Computed values

orthorhombic LaAuS2 [Pmma] by MS1 (remark: doubtful: the gap is so narrow that the bands may be inverted) => directional harmonic mean hole mass ⟨1/mh*⟩⁻¹ 0.494 m0